Calculations on the gas-phase reaction YCl3(NHMe2) → YCl3 + HNMe2 with CCSD(T)//PBE0-D3(BJ) (remark: not checked against measurements) yield a reaction enthalpy for bond cleavage at 298 K of 168.2 kJ/mol.
Calculations on randomly placed H atoms on N sites in TaN (P-6m2) (11.8 per 100 lattice sites, or 24% of the N sites) with DFT (PBEsol) (remark: many defects may have changed form on relaxing; not fully relaxed) yield an atomic RMSD from ideal lattice sites of 0.34 angstrom and a largest principal strain against the perfect crystal at equal volume (in any cell, uncertain by up to 2 points) of 1.9 %.
Calculations on H2 adsorbed on β-Si3N4(0001) with 6.0 OH and 6.0 NH per nm², carrying the product of O-H* + MoF6 → O-MoF5* + HF (1.50 nm² cell) with rev-vdW-DF2//r2SCAN+rVV10 (remark: not checked against measurements; the slab has a lower form) yield a molecular adsorption energy (negative if bound) of -0.04 eV.
Calculations on thermal ALD of Mo on Mo(110) from Mo(CO)6, then CH3OH (doses: 10 Pa for 2 s then 100 Pa for 10 s, with 5 s purges) with a mean-field microkinetic model on optB88-vdW//rev-vdW-DF2 (worse than guessing on published processes) (remark: this model missed its lab check; the model has no sink for the precursor's carbon, so any that stays limits growth; saturation is unsure, as dense layers rebuild the surface; unlimited, CVD-like growth from an endless supply of gas, with solid C favoured; the precursor alone deposits more if its residues can form a compound) yield a net growth per cycle (GPC) of Mo at 300 °C of 1500 atoms/nm².
Calculations on zinc and silicon co-doped AlN, hexagonal BN-like polymorph with planarity enforced, 8.33% and 8.33% of cation sites respectively (in-plane lattice fixed to that of wurtzite (0001) at -2% biaxial strain, one Al$_{40}$Zn$_4$Si$_4$N$_{48}$ special quasirandom structure) with HSE06 on r2SCAN+rVV10 geometries (remark: not checked against measurements) yield a valence-band edge referenced to that of the wurtzite film, with anion-site alignment of 0.84 eV and an energy of the lowest unoccupied state measured from the wurtzite film's, with the anions as the common reference of 0.48 eV.
With r2SCAN-D4//ωB97X-D3(BJ), we obtain for the initial complex formed between SiH$_2$I$_2$ and SiH$_2$ in the gas phase en route to the insertion product SiH$_3$SiHI$_2$ (spin multiplicity 1) (remark: not checked against measurements) a ΔH(298 K) relative to separated reactants of -67.4 kJ/mol.
Calculations on a Si atom (in C2H8NSi; bonded to 2 H and N, and to Co of the surface) of reacted SiH3(NMe2) (split into C2H8NSi (on Co and Si) and H (on Co and Si)) on clean CoSi$_2$(111) with the surface stacking sequence Si/Co/Si (θ = 0.91 nm⁻²) with r2SCAN on r2SCAN+rVV10 geometries (remark: other products may be lower) yield a Si Bader charge (ground state) of 1.99 e, a q$_{Bader}$(Si) with the core hole (hole charge included) of 1.19 e and an extra electrons in the adsorbate's Bader volumes with the core hole relative to the ground state (overestimate of charge transfer) of 0.99.
Calculations on a single Ge adatom on monolayer MoS$_2$ with rev-vdW-DF2 (remark: not checked against measurements; functionals disagree on its spin) yield an adsorption energy referenced to the isolated gas-phase atom (negative if bound) of -1.347 eV.
Calculations on the aqueous conversion of [Mn(C2H7NO)(H2O)4]²⁺ (octahedral, sextet, ligand bound by 1 alcohol OH and 1 amine N, protonated at coordinated alcohol O) to [Mn(C2H7NO)(H2O)3]²⁺ (trigonal bipyramidal, sextet, ligand bound by 1 alcohol OH and 1 amine N, protonated at coordinated alcohol O) (balanced by liquid water; ligand, in any protonation state: ethanolamine) with ωB97M-V/SMD//B3LYP-D4 with no outer waters (remark: not checked against measurements) yield a standard Gibbs free energy change at 25 °C of 15.7 kJ/mol.
With rev-vdW-DF2, we obtain for the reaction of adsorbed SiH$_4$ with adsorbed Cl to give adsorbed SiH$_3$ and HCl on the Si-terminated hexagonal MoSi$_2$(10$\bar{1}$1) surface (remark: not checked against measurements) a ΔE$_{rxn}$ (species adsorbed separately) of 0.51 eV.
Calculations on an unsupported (100) film with a thickness of 1.21 nm, made of niobium arsenide (NbAs) (I4$_1$md) (d = 7 ML, current parallel to [010], T = 300 K) with PBEsol + non-self-consistent spin-orbit coupling on rescaled r2SCAN geometries (remark: not checked against measurements; functionals differ widely on its moments) yield a ballistic Landauer conductance per unit width at μ − E$_F$ = -0.2 eV of 5.02 G₀/nm, a ballistic Landauer conductance per unit width at μ − E$_F$ = -0.1 eV of 5.33 G₀/nm, a ballistic Landauer conductance per unit width at μ − E$_F$ = +0.1 eV of 2.93 G₀/nm and a ballistic Landauer conductance per unit width at μ − E$_F$ = +0.2 eV of 2.69 G₀/nm.
Calculations on gaseous HfF2(NMe2)2 (name: bis(dimethylamido)difluorohafnium) with PBE0-D3(BJ)//ωB97X-D3(BJ) (remark: not checked against measurements; the ion is at best metastable) yield a vertical detachment energy of the anion of 1.23 eV.
Calculations on SiCl$_3$I adsorbed on the TiSi$_2$ (131) facet terminated by silicon and titanium (C54 structure, a axis shortest, c axis longest) with rev-vdW-DF2 (remark: an adsorbate has partly split; some starts fell apart, so it may be short-lived) yield a d(Si_ads–Ti_surf), shortest of 2.67 angstrom, a d(Cl_ads–Ti_surf), shortest of 2.46 angstrom, a d(I_ads–Ti_surf), shortest of 2.66 angstrom, a maximum Cl-Si bond length within the adsorbate of 2.41 angstrom and a Si–I bond length in the adsorbate of 3.08 angstrom.
Calculations on a C atom (in C6H18N3Ti; bonded to 3 H and N; one of 6 alike) of the adsorbed product of the step Ti(NMe2)4 → Ti(NMe2)3* + NMe2* on pristine Cu(111) (θ = 1.14 nm⁻²) with PBEsol ΔSCF on r2SCAN+rVV10 geometries (remark: not checked against measurements; the product may have lower forms) yield a C 1s binding energy shift with respect to C bound to 3 H and one N in gas-phase TDMAT (work function of the adsorbate-free surface added) of -0.48 eV.
With harmonic transition-state theory on optB88-vdW//rev-vdW-DF2, we obtain for SiH$_4$_ads + Cl_ads → SiH$_3$_ads + HCl_ads over MnP-type RhSi(011) with Si termination (cell axes b < a < c) (remark: the same calculation in rev-vdW-DF2 missed its lab check on barriers) a lg(k$_f$/s⁻¹) at 200 °C, site-normalised, unit coverages of -1.9, a lg(k$_f$/s⁻¹) at 300 °C, site-normalised, unit coverages of 0.8, a lg(k$_f$/s⁻¹) at 400 °C, site-normalised, unit coverages of 2.8 and a log10(k$_{rev}$/s⁻¹) at 300 °C, per site at unit coverages of 3.8.
Calculations on gaseous ZrCl2Br (name: bromodichlorozirconium) with ωB97M-V without VV10//ωB97X-D3(BJ) (remark: not checked against measurements) yield a rotationally averaged electronic polarisability in the static limit of 13.8 Å³.